First-principles data

Calculations on ordered AgBr0.75Cl0.25 (space group P-43m, #215) with DFT-PBE (remark: doubtful: it includes the strain energy of another functional's geometry) yield a mixing enthalpy with respect to F-43m AgBr and F-43m AgCl of 1.352 meV atom⁻¹.

Calculations on the O_{i}^{0} defect in ScGa5N6 (space group R3, #146) (pure-element reservoirs, 24-atom supercell) with DFT (r2SCAN) yield a defect formation enthalpy ΔHf of 0.72 eV.

With DFT-PBE, we obtain for O3-type CrNaS2(11-20) surface (7.1-Å-thick slab) a CBM depth below vacuum of 3.79 eV.

With SevenNet-0 (machine-learned potential), we obtain for Li4SeSO8 (space group P-1, #2) a mean atomic volume of 13.0 Å^3/atom.

Calculations on AgLiF4(001) surface (space group P21/c, #14) (8.1-Å-thick slab) with DFT-PBEsol yield a CBM depth below vacuum of 7.64 eV.

Calculations on a (001)-oriented slab of YN (thickness of about 15 Å, with substitution of the outermost Y by La) with DFT-PBEsol (remark: doubtful: the gap is so narrow that the bands may be crossed or inverted) yield a computed minimum direct energy gap of 0.111 eV.

With revPBE, we obtain for SrAg2Au3 (space group Cmmm) a computed bandgap energy of 0.00 eV.

With DFT (LDA), we obtain for GeBiSbTe4 (space group R3m, #160) a formation energy per atom of -0.12 eV/atom.